At the one-shot HSE06 on r2SCAN+rVV10 orbitals and geometries level, a vacuum-separated HfO₂ (1̄01) slab containing 8 cation layers and constructed from the monoclinic structure (space group P21/c) (exchange of one O for 2 Cl on both faces, 1 per face per 35 Å² cell) (remark: this method missed its lab check; the k-mesh can miss a band edge) shows an ionisation energy from the bulk band edge (mean of both faces) of 9.72 eV.
At the HSE06 on r2SCAN+rVV10 geometries level, a free-standing (001) film of 6 cation layers cut from tetragonal (P42/nmc) ZrO2 (indexed on a 3.6 × 3.6 × 5.2 Å cell, with 1 NH3 taken up on each face per 26 Å² cell) (remark: not checked against measurements; the film left that phase as it relaxed, and what it became depends on the search; sensitive to the arrangement of H; the k-mesh can miss a band edge) shows an ionisation energy I measured to the upper of the slab's two vacuum levels of 6.65 eV, an ionization potential (IP) at the face with the lower vacuum level of 6.61 eV, a χ (face with higher E_vac) of 1.84 eV, an electron affinity of the surface with the lower vacuum level of 1.80 eV and a computed E_gap (counting any surface states) of 4.81 eV.